adsorbed SiH2Br2 on Si–Ti-terminated C54-TiSi2(131) (lattice constants ordered a < b < c) was studied in RPBE//rev-vdW-DF2 (remark: the same calculation in rev-vdW-DF2 missed its lab check on binding energies; an adsorbate has partly split; some starts fell apart, so it may be short-lived), where its ΔG of adsorption at 200 °C and a pressure of 10 Pa, harmonic adsorbate model equals 0.48 eV, its ΔG of adsorption at 300 °C and a pressure of 10 Pa, harmonic adsorbate model equals 0.74 eV and its ΔG of adsorption at 400 °C and a pressure of 10 Pa, harmonic adsorbate model equals 1.00 eV.